SrY$_{2}$Pd$_{3}$ [P4/mmm] by DFT-r2SCAN -> real part of the dielectric function at 633 nm -7.1, dielectric loss factor ε″ at 633 nm wavelength 11
Hf4CuGaC2 [P-6m2] by DFT-r2SCAN -> real part of the dielectric function at 633 nm -0.97, dielectric loss factor ε″ at 633 nm wavelength 13
Ti$_{2}$CrNi [P4/mmm] by DFT-r2SCAN -> real part of the dielectric function at 633 nm 3.5, dielectric loss factor ε″ at 633 nm wavelength 19
Y3RhIr2Ga2Sn [Amm2] by DFT-r2SCAN -> real part of the dielectric function at 633 nm 0.11, dielectric loss factor ε″ at 633 nm wavelength 13